{"compound": "ZrSi2O6", "space_group": "C222", "system": "-1.2% biaxial strain in the (001) plane", "method": "DFT-PBEsol", "distance from oxygen to the furthest atom in its first coordination sphere [Å]": 1.623, "ε⊥ (normal to the (001) plane) [%]": 1.537}
{"compound": "Sr2RuO2S2", "space_group": "Imm2", "system": "+1.5% uniaxial strain along [001]", "method": "DFT-PBE", "distance from oxygen to the furthest atom in its first coordination sphere [Å]": 2.013, "mean lateral strain ε_lat [%]": -0.321}
{"compound": "Sc2Cd3SnO8", "space_group": "Cm", "system": "+2% uniaxial strain along [001]", "method": "DFT-r2SCAN", "distance from oxygen to the furthest atom in its first coordination sphere [Å]": 2.361, "mean lateral strain ε_lat [%]": -0.689}
{"compound": "Ti3ZrO8", "space_group": "C222", "system": "+0.8% biaxial strain in the (010) plane", "method": "DFT-PBE", "distance from oxygen to the furthest atom in its first coordination sphere [Å]": 2.118, "ε⊥ (normal to the (010) plane) [%]": -1.115}
{"compound": "BaSrZr2O6", "space_group": "Pmm2", "system": "+0.75% biaxial strain in the (001) plane", "method": "DFT-r2SCAN", "distance from oxygen to the furthest atom in its first coordination sphere [Å]": 2.132, "ε⊥ (normal to the (001) plane) [%]": -0.416}
{"compound": "In2Cd3GeO8", "space_group": "Cm", "system": "-1.5% biaxial strain in the (001) plane", "method": "DFT-PBEsol", "distance from oxygen to the furthest atom in its first coordination sphere [Å]": 2.281, "ε⊥ (normal to the (001) plane) [%]": 2.389}
{"compound": "WO3 (tungstia)", "space_group": "Cmcm", "system": "+2.4% biaxial strain in the (010) plane", "method": "DFT-PBE", "distance from oxygen to the furthest atom in its first coordination sphere [Å]": 1.947, "ε⊥ (normal to the (010) plane) [%]": -2.150}
{"compound": "Zr3HfO8", "space_group": "C2/m", "system": "-3% uniaxial strain along [010]", "method": "DFT-PBEsol", "distance from oxygen to the furthest atom in its first coordination sphere [Å]": 2.108, "mean lateral strain ε_lat [%]": 1.022}